Calculated properties

Compound & Space group & System & Method & Remark & log₁₀ c$_{eq}$ (dissolved P atoms per host atom, T = 100 °C) & log₁₀ c$_{eq}$ (dissolved P atoms per host atom, T = 400 °C) & log₁₀ c$_{eq}$ (dissolved P atoms per host atom, T = 800 °C) \\
\hline
TiSi & Pnma & interstitial P, under 1 bar of P2, if no compound forms & PBEsol on rescaled r²SCAN geometries & not checked against measurements & -26.2 & -16.8 & -12.3 \\
ruthenium(IV) oxide & P4$_2$/mnm, No. 136 & P interstitial defect (P$_{\mathrm{i}}$), at 1 bar P2, assuming no compound formation & r²SCAN+rVV10 on rescaled r²SCAN geometries & not checked against measurements; run without spin, though r2SCAN would give the crystal moments; beyond the dilute limit, so only a formal value & 10.2 & 3.3 & 0.1 \\
cobalt & P6$_3$/mmc, No. 194 & P interstitial defect (P$_{\mathrm{i}}$), ferromagnetic state, in equilibrium with P2 at 1 bar, provided no compound precipitates & PBEsol on rescaled RPBE geometries & not checked against measurements & -15.8 & -10.6 & -8.1 \\
WC & P-6m2 & interstitial P, P takes a site of C and pushes that atom out, under 1 bar of P2, if no compound forms & PBEsol on rescaled r²SCAN geometries & not checked against measurements; the small cell strains the interstitial, raising its energy & -69.1 & -40.4 & -27.1 \\
tantalum metal & Im$\bar{3}$m, No. 229 & P interstitial defect (P$_{\mathrm{i}}$), in equilibrium with PH$_3$ and H$_2$ at 1 bar each, compound phases excluded & r²SCAN+rVV10 on rescaled r²SCAN geometries & not checked against measurements; beyond the dilute limit, so only a formal value & 1.8 & 1.4 & 1.3 \\